Computed values

Q: What does HSE06 hybrid DFT give for Al$_3$CuSb$_2$Te$_2$ [P$\bar{4}$m2, tetragonal]?
A: The computed electronic band gap is 1.6 eV.